Relaxed structures from a DFT study of Zn at the Σ13 (510)[001] symmetric tilt grain boundary in fcc Cu

They can include metastable forms and reference structures, such as a clean host or a free molecule. Learned potentials proposed many of the starting structures, and made any amorphous part.

A periodic cell (203 Cu and 1 Zn atoms), relaxed in r2SCAN with the first 36 atoms held:
204
Lattice="10.727 0 0 0 9.1162 0 0 0 24.288" pbc="T T T"
Cu 2.682 0.606 0
Cu 6.257 0.606 0
Cu 9.833 0.606 0
Cu 0.894 4.289 0
Cu 4.47 4.289 0
Cu 8.045 4.289 0
Cu 2.682 6.128 0
Cu 6.257 6.128 0
Cu 9.833 6.128 0
Cu 0.894 7.963 0
Cu 4.47 7.963 0
Cu 8.045 7.963 0
Cu 2.682 2.718 1.156
Cu 6.257 2.718 1.156
Cu 9.833 2.718 1.156
Cu 0.894 0.916 1.518
Cu 4.47 0.916 1.518
Cu 8.045 0.916 1.518
Cu 2.682 8.123 1.769
Cu 6.257 8.123 1.769
Cu 9.833 8.123 1.769
Cu 0.894 6.397 1.901
Cu 4.47 6.397 1.901
Cu 8.045 6.397 1.901
Cu 0.894 6.397 22.387
Cu 4.47 6.397 22.387
Cu 8.045 6.397 22.387
Cu 2.682 8.123 22.519
Cu 6.257 8.123 22.519
Cu 9.833 8.123 22.519
Cu 0.894 0.916 22.77
Cu 4.47 0.916 22.77
Cu 8.045 0.916 22.77
Cu 2.682 2.718 23.132
Cu 6.257 2.718 23.132
Cu 9.833 2.718 23.132
Cu 2.682 4.81 2.244
Cu 6.258 4.81 2.244
Cu 9.834 4.81 2.243
Cu 0.895 3.079 2.746
Cu 4.471 3.079 2.746
Cu 8.046 3.079 2.745
Cu 2.683 1.213 3.154
Cu 6.258 1.213 3.153
Cu 9.834 1.213 3.153
Cu 0.895 8.514 3.487
Cu 4.471 8.514 3.487
Cu 8.046 8.514 3.486
Cu 2.683 6.786 3.806
Cu 6.259 6.787 3.807
Cu 9.834 6.787 3.806
Cu 0.895 5.116 4.11
Cu 4.472 5.116 4.11
Cu 8.048 5.116 4.108
Cu 2.684 3.381 4.449
Cu 6.261 3.38 4.447
Cu 9.835 3.38 4.447
Cu 0.896 1.585 4.827
Cu 4.473 1.586 4.827
Cu 8.048 1.585 4.824
Cu 2.685 8.913 5.212
Cu 6.261 8.913 5.212
Cu 9.836 8.913 5.211
Cu 0.897 7.158 5.589
Cu 4.474 7.158 5.59
Cu 8.049 7.158 5.589
Cu 2.686 5.42 5.917
Cu 6.264 5.421 5.918
Cu 9.835 5.42 5.918
Cu 0.895 3.692 6.219
Cu 4.476 3.692 6.219
Cu 8.05 3.691 6.218
Cu 2.686 1.952 6.55
Cu 6.265 1.952 6.55
Cu 9.834 1.952 6.55
Cu 0.897 0.195 6.931
Cu 4.476 0.195 6.931
Cu 8.05 0.196 6.93
Cu 2.688 7.522 7.313
Cu 6.265 7.525 7.315
Cu 9.838 7.525 7.315
Cu 0.895 5.732 7.689
Cu 4.48 5.732 7.689
Cu 8.052 5.734 7.693
Cu 2.688 3.999 8.021
Cu 6.271 3.998 8.028
Cu 9.831 3.998 8.028
Cu 0.892 2.322 8.328
Cu 4.486 2.322 8.328
Cu 8.052 2.322 8.337
Cu 2.689 0.586 8.652
Cu 6.266 0.593 8.658
Cu 9.839 0.593 8.658
Cu 0.902 7.895 8.993
Cu 4.478 7.896 8.993
Cu 8.053 7.9 8.992
Cu 2.689 6.033 9.389
Cu 6.266 6.043 9.399
Cu 9.839 6.041 9.399
Cu 0.873 4.312 9.883
Cu 4.507 4.312 9.883
Cu 8.053 4.307 9.9
Cu 6.274 2.708 10.243
Cu 9.833 2.71 10.244
Zn 2.69 2.747 10.272
Cu 0.898 0.985 10.38
Cu 4.484 0.985 10.379
Cu 8.055 0.983 10.379
Cu 2.692 8.196 10.633
Cu 6.266 8.196 10.634
Cu 9.844 8.194 10.634
Cu 0.915 6.388 10.997
Cu 4.465 6.389 10.996
Cu 8.054 6.399 10.991
Cu 6.277 4.827 12.118
Cu 9.833 4.827 12.119
Cu 2.692 1.143 12.164
Cu 6.269 1.148 12.153
Cu 9.841 1.148 12.153
Cu 0.887 2.994 12.162
Cu 4.497 2.994 12.162
Cu 8.055 2.982 12.15
Cu 0.903 8.504 12.154
Cu 4.482 8.505 12.154
Cu 8.056 8.506 12.152
Cu 2.691 4.841 12.271
Cu 0.882 6.397 13.31
Cu 4.504 6.397 13.31
Cu 8.057 6.393 13.303
Cu 2.693 8.187 13.668
Cu 6.273 8.197 13.673
Cu 9.84 8.197 13.673
Cu 0.901 0.988 13.922
Cu 4.483 0.988 13.922
Cu 8.056 0.987 13.924
Cu 2.692 2.716 14.058
Cu 6.272 2.714 14.056
Cu 9.84 2.714 14.056
Cu 0.9 4.304 14.399
Cu 4.486 4.304 14.4
Cu 8.057 4.303 14.395
Cu 2.692 6.029 14.885
Cu 6.276 6.035 14.906
Cu 9.835 6.035 14.906
Cu 0.903 7.899 15.304
Cu 4.481 7.899 15.304
Cu 8.055 7.898 15.309
Cu 2.69 0.596 15.633
Cu 6.267 0.598 15.64
Cu 9.841 0.598 15.64
Cu 0.901 2.326 15.96
Cu 4.478 2.326 15.96
Cu 8.053 2.326 15.961
Cu 2.69 3.996 16.264
Cu 6.267 3.994 16.264
Cu 9.841 3.995 16.264
Cu 0.903 5.732 16.598
Cu 4.477 5.732 16.598
Cu 8.053 5.73 16.607
Cu 2.69 7.524 16.971
Cu 6.265 7.527 16.978
Cu 9.842 7.527 16.978
Cu 0.902 0.199 17.362
Cu 4.475 0.199 17.362
Cu 8.052 0.199 17.364
Cu 2.687 1.952 17.74
Cu 6.263 1.953 17.743
Cu 9.839 1.952 17.743
Cu 0.899 3.692 18.073
Cu 4.474 3.692 18.073
Cu 8.05 3.691 18.076
Cu 2.687 5.421 18.368
Cu 6.262 5.42 18.369
Cu 9.84 5.42 18.369
Cu 0.9 7.159 18.7
Cu 4.473 7.159 18.7
Cu 8.05 7.16 18.701
Cu 2.686 8.912 19.078
Cu 6.261 8.913 19.079
Cu 9.838 8.913 19.08
Cu 0.897 1.586 19.466
Cu 4.472 1.586 19.466
Cu 8.048 1.586 19.468
Cu 2.684 3.38 19.841
Cu 6.26 3.381 19.843
Cu 9.836 3.381 19.843
Cu 0.897 5.117 20.179
Cu 4.471 5.117 20.179
Cu 8.047 5.117 20.18
Cu 2.684 6.785 20.482
Cu 6.26 6.785 20.482
Cu 9.836 6.785 20.482
Cu 0.896 8.514 20.803
Cu 4.471 8.514 20.803
Cu 8.047 8.514 20.804
Cu 2.683 1.213 21.136
Cu 6.258 1.213 21.136
Cu 9.835 1.213 21.136
Cu 0.895 3.079 21.543
Cu 4.47 3.079 21.543
Cu 8.046 3.08 21.544
Cu 2.681 4.81 22.046
Cu 6.256 4.81 22.046
Cu 9.832 4.81 22.047

A periodic cell (203 Cu and 1 Zn atoms), relaxed in r2SCAN with the first 36 atoms held:
204
Lattice="10.727 0 0 0 9.1162 0 0 0 24.288" pbc="T T T"
Cu 2.682 0.606 0
Cu 6.257 0.606 0
Cu 9.833 0.606 0
Cu 0.894 4.289 0
Cu 4.47 4.289 0
Cu 8.045 4.289 0
Cu 2.682 6.128 0
Cu 6.257 6.128 0
Cu 9.833 6.128 0
Cu 0.894 7.963 0
Cu 4.47 7.963 0
Cu 8.045 7.963 0
Cu 2.682 2.718 1.156
Cu 6.257 2.718 1.156
Cu 9.833 2.718 1.156
Cu 0.894 0.916 1.518
Cu 4.47 0.916 1.518
Cu 8.045 0.916 1.518
Cu 2.682 8.123 1.769
Cu 6.257 8.123 1.769
Cu 9.833 8.123 1.769
Cu 0.894 6.397 1.901
Cu 4.47 6.397 1.901
Cu 8.045 6.397 1.901
Cu 0.894 6.397 22.387
Cu 4.47 6.397 22.387
Cu 8.045 6.397 22.387
Cu 2.682 8.123 22.519
Cu 6.257 8.123 22.519
Cu 9.833 8.123 22.519
Cu 0.894 0.916 22.77
Cu 4.47 0.916 22.77
Cu 8.045 0.916 22.77
Cu 2.682 2.718 23.132
Cu 6.257 2.718 23.132
Cu 9.833 2.718 23.132
Cu 2.682 4.81 2.244
Cu 6.258 4.81 2.244
Cu 9.834 4.81 2.243
Cu 0.895 3.079 2.746
Cu 4.471 3.078 2.746
Cu 8.046 3.079 2.744
Cu 2.683 1.213 3.152
Cu 6.258 1.213 3.153
Cu 9.834 1.213 3.152
Cu 0.895 8.513 3.486
Cu 4.471 8.513 3.487
Cu 8.046 8.513 3.485
Cu 2.683 6.786 3.808
Cu 6.259 6.786 3.808
Cu 9.834 6.786 3.807
Cu 0.896 5.115 4.111
Cu 4.472 5.115 4.111
Cu 8.047 5.115 4.109
Cu 2.684 3.38 4.449
Cu 6.26 3.379 4.447
Cu 9.835 3.379 4.447
Cu 0.896 1.584 4.826
Cu 4.473 1.584 4.826
Cu 8.048 1.584 4.824
Cu 2.685 8.913 5.209
Cu 6.261 8.913 5.21
Cu 9.836 8.913 5.21
Cu 0.897 7.157 5.591
Cu 4.474 7.157 5.591
Cu 8.049 7.157 5.589
Cu 2.686 5.418 5.922
Cu 6.263 5.417 5.918
Cu 9.836 5.417 5.919
Cu 0.896 3.688 6.22
Cu 4.476 3.687 6.22
Cu 8.05 3.688 6.219
Cu 2.686 1.948 6.55
Cu 9.836 1.95 6.551
Cu 6.263 1.95 6.55
Cu 0.899 0.195 6.931
Cu 4.475 0.196 6.931
Cu 8.05 0.195 6.929
Cu 2.687 7.531 7.313
Cu 6.262 7.526 7.314
Cu 9.84 7.525 7.314
Cu 0.893 5.727 7.691
Cu 4.482 5.727 7.691
Cu 8.051 5.73 7.686
Cu 2.688 3.982 8.027
Cu 6.269 3.992 8.031
Cu 9.834 3.992 8.031
Cu 0.896 2.321 8.335
Cu 4.481 2.322 8.335
Cu 8.052 2.32 8.337
Cu 2.689 0.601 8.661
Cu 6.267 0.596 8.657
Cu 9.838 0.595 8.657
Cu 0.896 7.906 8.998
Cu 4.484 7.906 8.997
Cu 8.053 7.896 8.988
Zn 2.69 6.013 9.43
Cu 6.275 6.036 9.391
Cu 9.83 6.037 9.392
Cu 0.875 4.288 9.909
Cu 4.505 4.289 9.908
Cu 8.054 4.303 9.901
Cu 2.691 2.721 10.247
Cu 6.279 2.703 10.245
Cu 9.828 2.702 10.244
Cu 0.902 0.995 10.382
Cu 4.481 0.996 10.383
Cu 8.055 0.98 10.38
Cu 2.692 8.205 10.641
Cu 6.274 8.202 10.632
Cu 9.836 8.201 10.632
Cu 0.868 6.389 11.005
Cu 4.514 6.389 11.006
Cu 8.053 6.394 10.996
Cu 0.9 2.983 12.15
Cu 4.483 2.984 12.149
Cu 6.271 1.15 12.155
Cu 9.84 1.149 12.155
Cu 2.692 1.154 12.151
Cu 8.056 2.98 12.151
Cu 2.69 4.824 12.208
Cu 6.272 4.817 12.159
Cu 9.837 4.818 12.155
Cu 0.899 8.51 12.151
Cu 4.485 8.51 12.152
Cu 8.056 8.505 12.158
Cu 0.901 6.402 13.314
Cu 4.484 6.402 13.315
Cu 8.057 6.396 13.308
Cu 2.693 8.198 13.665
Cu 6.269 8.198 13.675
Cu 9.844 8.198 13.675
Cu 0.905 0.991 13.921
Cu 4.48 0.992 13.921
Cu 8.056 0.989 13.925
Cu 2.692 2.718 14.052
Cu 6.269 2.716 14.053
Cu 9.843 2.715 14.054
Cu 0.904 4.305 14.391
Cu 4.482 4.305 14.391
Cu 8.057 4.303 14.392
Cu 2.692 6.034 14.896
Cu 6.271 6.034 14.9
Cu 9.841 6.035 14.9
Cu 0.905 7.903 15.307
Cu 4.478 7.904 15.307
Cu 8.055 7.901 15.308
Cu 2.691 0.6 15.637
Cu 6.265 0.601 15.64
Cu 9.842 0.6 15.639
Cu 0.902 2.329 15.959
Cu 4.477 2.329 15.959
Cu 8.053 2.328 15.961
Cu 2.69 3.997 16.261
Cu 6.266 3.996 16.261
Cu 9.842 3.996 16.261
Cu 0.902 5.733 16.598
Cu 4.478 5.733 16.598
Cu 8.053 5.732 16.601
Cu 2.69 7.527 16.975
Cu 6.265 7.528 16.975
Cu 9.842 7.528 16.976
Cu 0.901 0.202 17.363
Cu 4.476 0.202 17.363
Cu 8.052 0.201 17.363
Cu 2.687 1.954 17.741
Cu 6.263 1.955 17.742
Cu 9.839 1.954 17.743
Cu 0.899 3.693 18.073
Cu 4.475 3.693 18.072
Cu 8.05 3.693 18.074
Cu 2.688 5.422 18.366
Cu 6.263 5.422 18.367
Cu 9.839 5.421 18.368
Cu 0.899 7.16 18.699
Cu 4.474 7.16 18.699
Cu 8.05 7.16 18.7
Cu 2.686 8.914 19.079
Cu 6.261 8.914 19.079
Cu 9.837 8.914 19.079
Cu 0.897 1.588 19.467
Cu 4.472 1.588 19.467
Cu 8.048 1.587 19.467
Cu 2.684 3.382 19.841
Cu 6.26 3.382 19.842
Cu 9.836 3.382 19.842
Cu 0.896 5.118 20.179
Cu 4.471 5.118 20.178
Cu 8.047 5.118 20.179
Cu 2.684 6.786 20.481
Cu 6.26 6.786 20.481
Cu 9.836 6.786 20.481
Cu 0.896 8.515 20.803
Cu 4.472 8.515 20.803
Cu 8.047 8.515 20.803
Cu 2.683 1.213 21.137
Cu 6.259 1.213 21.136
Cu 9.834 1.213 21.136
Cu 0.895 3.08 21.544
Cu 4.47 3.08 21.543
Cu 8.046 3.08 21.544
Cu 2.681 4.81 22.046
Cu 6.256 4.81 22.046
Cu 9.832 4.81 22.047

A periodic cell (203 Cu and 1 Zn atoms), relaxed in r2SCAN with the first 36 atoms held:
204
Lattice="10.727 0 0 0 9.1162 0 0 0 24.288" pbc="T T T"
Cu 2.682 0.606 0
Cu 6.257 0.606 0
Cu 9.833 0.606 0
Cu 0.894 4.289 0
Cu 4.47 4.289 0
Cu 8.045 4.289 0
Cu 2.682 6.128 0
Cu 6.257 6.128 0
Cu 9.833 6.128 0
Cu 0.894 7.963 0
Cu 4.47 7.963 0
Cu 8.045 7.963 0
Cu 2.682 2.718 1.156
Cu 6.257 2.718 1.156
Cu 9.833 2.718 1.156
Cu 0.894 0.916 1.518
Cu 4.47 0.916 1.518
Cu 8.045 0.916 1.518
Cu 2.682 8.123 1.769
Cu 6.257 8.123 1.769
Cu 9.833 8.123 1.769
Cu 0.894 6.397 1.901
Cu 4.47 6.397 1.901
Cu 8.045 6.397 1.901
Cu 0.894 6.397 22.387
Cu 4.47 6.397 22.387
Cu 8.045 6.397 22.387
Cu 2.682 8.123 22.519
Cu 6.257 8.123 22.519
Cu 9.833 8.123 22.519
Cu 0.894 0.916 22.77
Cu 4.47 0.916 22.77
Cu 8.045 0.916 22.77
Cu 2.682 2.718 23.132
Cu 6.257 2.718 23.132
Cu 9.833 2.718 23.132
Cu 2.682 4.811 2.243
Cu 6.258 4.81 2.243
Cu 9.834 4.811 2.243
Cu 0.895 3.08 2.745
Cu 4.471 3.079 2.744
Cu 8.046 3.08 2.744
Cu 2.683 1.213 3.154
Cu 6.258 1.213 3.152
Cu 9.834 1.213 3.153
Cu 0.895 8.514 3.487
Cu 4.471 8.514 3.486
Cu 8.047 8.514 3.486
Cu 2.683 6.787 3.808
Cu 6.259 6.787 3.807
Cu 9.835 6.787 3.808
Cu 0.896 5.117 4.11
Cu 4.472 5.117 4.109
Cu 8.048 5.117 4.109
Cu 2.684 3.382 4.447
Cu 6.26 3.381 4.446
Cu 9.835 3.382 4.447
Cu 0.896 1.586 4.825
Cu 4.473 1.586 4.824
Cu 8.048 1.586 4.824
Cu 2.685 8.913 5.212
Cu 6.261 8.914 5.21
Cu 9.836 8.913 5.212
Cu 0.898 7.158 5.592
Cu 4.473 7.158 5.59
Cu 8.05 7.158 5.59
Cu 2.686 5.42 5.921
Cu 6.262 5.419 5.918
Cu 9.837 5.42 5.921
Cu 0.898 3.693 6.217
Cu 4.475 3.692 6.218
Cu 8.049 3.692 6.218
Cu 2.688 1.954 6.548
Cu 6.262 1.954 6.549
Cu 9.836 1.954 6.547
Cu 0.899 0.198 6.93
Cu 4.476 0.198 6.928
Cu 8.049 0.198 6.927
Cu 2.689 7.525 7.318
Cu 6.263 7.524 7.311
Cu 9.838 7.525 7.317
Cu 0.9 5.729 7.694
Cu 4.478 5.73 7.69
Cu 8.049 5.73 7.69
Cu 2.691 3.994 8.028
Cu 6.264 3.996 8.03
Cu 9.836 3.994 8.028
Cu 0.901 2.325 8.324
Cu 4.48 2.325 8.333
Cu 8.049 2.325 8.332
Cu 2.692 0.601 8.652
Cu 6.265 0.596 8.654
Cu 9.838 0.601 8.652
Cu 0.902 7.897 8.988
Cu 4.484 7.897 8.985
Cu 8.047 7.897 8.984
Cu 2.693 6.028 9.394
Cu 6.264 6.035 9.397
Cu 9.837 6.028 9.394
Cu 0.902 4.291 9.888
Cu 4.483 4.303 9.898
Cu 8.048 4.303 9.898
Cu 2.697 2.717 10.239
Cu 6.266 2.711 10.239
Cu 9.835 2.717 10.239
Cu 0.903 1.005 10.367
Cu 4.481 0.988 10.374
Cu 8.053 0.988 10.374
Cu 2.701 8.197 10.614
Cu 6.267 8.197 10.63
Cu 9.833 8.197 10.613
Cu 0.904 6.372 10.986
Cu 4.478 6.396 10.989
Cu 8.053 6.396 10.988
Cu 6.268 1.15 12.148
Cu 2.701 1.161 12.148
Cu 9.835 1.161 12.147
Cu 0.904 2.994 12.145
Cu 4.488 2.988 12.145
Cu 8.047 2.988 12.145
Cu 2.701 4.822 12.141
Cu 6.266 4.831 12.132
Cu 9.833 4.82 12.138
Zn 0.904 8.505 12.148
Cu 4.479 8.507 12.149
Cu 8.057 8.508 12.149
Cu 0.904 6.374 13.306
Cu 4.483 6.395 13.302
Cu 8.055 6.395 13.302
Cu 2.702 8.194 13.682
Cu 6.269 8.197 13.667
Cu 9.835 8.196 13.682
Cu 0.905 1.005 13.928
Cu 4.482 0.989 13.921
Cu 8.054 0.989 13.921
Cu 2.7 2.72 14.051
Cu 6.269 2.714 14.05
Cu 9.837 2.719 14.051
Cu 0.905 4.293 14.403
Cu 4.487 4.304 14.393
Cu 8.052 4.304 14.393
Cu 2.696 6.026 14.898
Cu 6.268 6.034 14.897
Cu 9.839 6.028 14.899
Cu 0.903 7.896 15.305
Cu 4.485 7.896 15.308
Cu 8.049 7.897 15.308
Cu 2.693 0.601 15.64
Cu 6.266 0.597 15.637
Cu 9.839 0.602 15.64
Cu 0.902 2.327 15.968
Cu 4.48 2.327 15.959
Cu 8.05 2.327 15.959
Cu 2.693 3.993 16.264
Cu 6.266 3.995 16.262
Cu 9.839 3.993 16.264
Cu 0.902 5.729 16.598
Cu 4.48 5.729 16.602
Cu 8.051 5.73 16.602
Cu 2.691 7.525 16.972
Cu 6.266 7.525 16.979
Cu 9.84 7.526 16.972
Cu 0.9 0.199 17.361
Cu 4.477 0.2 17.363
Cu 8.05 0.2 17.363
Cu 2.689 1.953 17.744
Cu 6.263 1.953 17.743
Cu 9.837 1.953 17.744
Cu 0.899 3.692 18.076
Cu 4.476 3.691 18.075
Cu 8.049 3.691 18.075
Cu 2.688 5.421 18.368
Cu 6.263 5.419 18.371
Cu 9.839 5.421 18.367
Cu 0.899 7.159 18.697
Cu 4.474 7.159 18.699
Cu 8.051 7.159 18.7
Cu 2.686 8.912 19.078
Cu 6.261 8.913 19.08
Cu 9.837 8.912 19.078
Cu 0.897 1.586 19.466
Cu 4.473 1.586 19.468
Cu 8.048 1.586 19.468
Cu 2.685 3.381 19.843
Cu 6.26 3.38 19.844
Cu 9.835 3.381 19.843
Cu 0.896 5.118 20.179
Cu 4.471 5.117 20.18
Cu 8.048 5.117 20.18
Cu 2.684 6.786 20.481
Cu 6.26 6.786 20.482
Cu 9.836 6.786 20.481
Cu 0.896 8.514 20.802
Cu 4.471 8.514 20.803
Cu 8.047 8.514 20.803
Cu 2.683 1.212 21.136
Cu 6.259 1.212 21.137
Cu 9.835 1.212 21.136
Cu 0.895 3.079 21.543
Cu 4.47 3.08 21.544
Cu 8.046 3.079 21.544
Cu 2.681 4.81 22.047
Cu 6.256 4.81 22.046
Cu 9.833 4.81 22.047

A periodic cell (204 Cu and 1 Zn atoms), relaxed in r2SCAN with the first 36 atoms held:
205
Lattice="10.727 0 0 0 9.1162 0 0 0 24.288" pbc="T T T"
Cu 2.682 0.606 0
Cu 6.257 0.606 0
Cu 9.833 0.606 0
Cu 0.894 4.289 0
Cu 4.47 4.289 0
Cu 8.045 4.289 0
Cu 2.682 6.128 0
Cu 6.257 6.128 0
Cu 9.833 6.128 0
Cu 0.894 7.963 0
Cu 4.47 7.963 0
Cu 8.045 7.963 0
Cu 2.682 2.718 1.156
Cu 6.257 2.718 1.156
Cu 9.833 2.718 1.156
Cu 0.894 0.916 1.518
Cu 4.47 0.916 1.518
Cu 8.045 0.916 1.518
Cu 2.682 8.123 1.769
Cu 6.257 8.123 1.769
Cu 9.833 8.123 1.769
Cu 0.894 6.397 1.901
Cu 4.47 6.397 1.901
Cu 8.045 6.397 1.901
Cu 0.894 6.397 22.387
Cu 4.47 6.397 22.387
Cu 8.045 6.397 22.387
Cu 2.682 8.123 22.519
Cu 6.257 8.123 22.519
Cu 9.833 8.123 22.519
Cu 0.894 0.916 22.77
Cu 4.47 0.916 22.77
Cu 8.045 0.916 22.77
Cu 2.682 2.718 23.132
Cu 6.257 2.718 23.132
Cu 9.833 2.718 23.132
Cu 2.682 4.813 2.231
Cu 6.257 4.811 2.237
Cu 9.834 4.811 2.236
Cu 0.896 3.081 2.735
Cu 4.469 3.081 2.736
Cu 8.046 3.082 2.735
Cu 2.683 1.211 3.148
Cu 6.256 1.212 3.144
Cu 9.836 1.212 3.144
Cu 0.9 8.511 3.482
Cu 4.466 8.511 3.482
Cu 8.047 8.511 3.476
Cu 2.683 6.783 3.804
Cu 6.253 6.782 3.8
Cu 9.84 6.783 3.801
Cu 0.901 5.114 4.099
Cu 4.466 5.114 4.1
Cu 8.048 5.114 4.101
Cu 2.684 3.386 4.431
Cu 6.256 3.38 4.431
Cu 9.839 3.38 4.431
Cu 0.899 1.588 4.811
Cu 4.47 1.587 4.811
Cu 8.048 1.583 4.803
Cu 2.685 8.909 5.21
Cu 6.256 8.91 5.189
Cu 9.841 8.91 5.19
Cu 0.909 7.148 5.588
Cu 4.462 7.148 5.586
Cu 8.05 7.154 5.561
Cu 2.685 5.413 5.922
Cu 6.247 5.412 5.903
Cu 9.853 5.411 5.903
Cu 0.9 3.694 6.209
Cu 4.471 3.693 6.208
Cu 8.05 3.677 6.19
Cu 6.261 1.947 6.524
Cu 9.838 1.948 6.524
Cu 2.686 1.972 6.521
Cu 0.898 0.192 6.904
Cu 4.476 0.19 6.905
Cu 8.05 0.193 6.893
Cu 2.689 7.508 7.335
Cu 6.262 7.521 7.272
Cu 9.839 7.52 7.274
Cu 8.051 5.713 7.615
Cu 0.913 5.721 7.715
Cu 4.462 5.721 7.709
Cu 2.687 4.005 8.043
Cu 6.272 3.978 8.005
Cu 9.83 3.979 8.005
Cu 0.89 2.318 8.307
Cu 4.487 2.317 8.307
Cu 8.052 2.308 8.31
Cu 2.69 0.625 8.579
Cu 6.27 0.585 8.618
Cu 9.834 0.584 8.617
Cu 8.052 7.889 8.942
Cu 0.877 7.889 8.964
Cu 4.504 7.886 8.969
Cu 6.329 6.033 9.306
Cu 9.771 6.031 9.313
Cu 2.695 6.038 9.512
Cu 0.871 4.264 9.882
Cu 4.51 4.263 9.88
Cu 8.051 4.287 9.89
Cu 2.691 2.66 10.185
Cu 6.297 2.673 10.217
Cu 9.81 2.674 10.216
Cu 8.054 0.948 10.348
Cu 0.876 0.977 10.353
Cu 4.507 0.976 10.354
Cu 2.691 8.351 10.497
Cu 6.288 8.209 10.602
Cu 9.822 8.208 10.6
Cu 4.707 6.348 10.966
Cu 0.688 6.359 10.951
Cu 8.044 6.392 10.979
Cu 6.291 1.091 12.149
Cu 9.824 1.092 12.147
Cu 2.693 1.185 12.146
Cu 0.773 2.887 12.145
Cu 4.616 2.885 12.145
Cu 8.057 2.887 12.145
Zn 2.699 4.368 12.131
Cu 9.727 4.748 12.104
Cu 4.46 8.481 12.15
Cu 8.058 8.482 12.149
Cu 6.388 4.748 12.151
Cu 2.691 6.687 12.153
Cu 0.926 8.481 12.151
Cu 0.663 6.35 13.323
Cu 4.708 6.357 13.338
Cu 8.071 6.39 13.311
Cu 6.294 8.209 13.696
Cu 9.823 8.214 13.698
Cu 2.694 8.354 13.801
Cu 0.88 0.98 13.941
Cu 4.508 0.981 13.941
Cu 8.057 0.95 13.948
Cu 2.692 2.668 14.098
Cu 6.301 2.68 14.072
Cu 9.815 2.677 14.07
Cu 0.873 4.268 14.41
Cu 4.513 4.267 14.409
Cu 8.062 4.289 14.399
Cu 2.687 6.041 14.775
Cu 6.343 6.032 14.982
Cu 9.778 6.036 14.992
Cu 0.878 7.887 15.324
Cu 4.506 7.892 15.326
Cu 8.056 7.891 15.353
Cu 2.691 0.63 15.714
Cu 6.272 0.589 15.674
Cu 9.837 0.589 15.676
Cu 0.893 2.321 15.985
Cu 4.488 2.322 15.985
Cu 8.055 2.313 15.981
Cu 2.69 4.007 16.245
Cu 6.275 3.979 16.286
Cu 9.835 3.978 16.286
Cu 0.918 5.723 16.581
Cu 4.464 5.724 16.575
Cu 8.055 5.714 16.681
Cu 2.691 7.511 16.953
Cu 6.265 7.523 17.015
Cu 9.843 7.525 17.019
Cu 0.9 0.194 17.387
Cu 4.478 0.194 17.386
Cu 8.051 0.197 17.398
Cu 6.262 1.949 17.768
Cu 9.84 1.948 17.769
Cu 2.688 1.973 17.771
Cu 0.903 3.694 18.084
Cu 4.473 3.696 18.082
Cu 8.051 3.678 18.103
Cu 2.689 5.416 18.366
Cu 6.247 5.413 18.384
Cu 9.856 5.412 18.386
Cu 0.912 7.151 18.703
Cu 4.464 7.15 18.701
Cu 8.05 7.157 18.728
Cu 2.687 8.909 19.08
Cu 6.256 8.91 19.1
Cu 9.843 8.911 19.101
Cu 0.9 1.588 19.481
Cu 4.47 1.589 19.48
Cu 8.048 1.584 19.489
Cu 2.685 3.387 19.859
Cu 6.256 3.381 19.858
Cu 9.839 3.381 19.859
Cu 0.903 5.115 20.189
Cu 4.467 5.116 20.189
Cu 8.047 5.116 20.187
Cu 2.686 6.783 20.486
Cu 6.255 6.782 20.488
Cu 9.841 6.782 20.488
Cu 0.901 8.511 20.808
Cu 4.467 8.511 20.807
Cu 8.047 8.512 20.814
Cu 2.683 1.211 21.141
Cu 6.256 1.213 21.145
Cu 9.837 1.213 21.145
Cu 0.896 3.082 21.553
Cu 4.469 3.082 21.553
Cu 8.045 3.083 21.553
Cu 2.681 4.813 22.059
Cu 6.256 4.811 22.053
Cu 9.833 4.811 22.053
